{"formula": "CdZnS2", "sg": "No. 156", "case": "ε_biax = -1.2% in the (10-10) plane", "xc": "PBE0@PBE", "calculated band gap [eV]": 2.93}
{"formula": "CsNaF2", "sg": "No. 166", "xc": "LDA", "heat of formation [eV atom⁻¹]": -2.78}